DFT results

[DFT (PBEsol)] InAsAl2P4 (P3m1): mean atomic volume = 22.0 Å3/atom
[DFT (PBE)] TaNb3N4 (Pm), +0.5% strain applied along the [010] axis (remark: doubtful: the cell may not be fully relaxed): shortest Ta nearest-neighbour distance = 2.098 angstrom, maximum distance from Ta to its first-shell neighbors = 2.129 angstrom
[PET-OMat-S (machine-learned potential)] WSO6 (P4/mmm): stiffness matrix element C44 = 84.21 GPa
[HSE06 hybrid DFT] ZrTiSn2S8, two-dimensional crystal, biaxial in-plane strain ε = +1.5%: ionization energy = 7.22 eV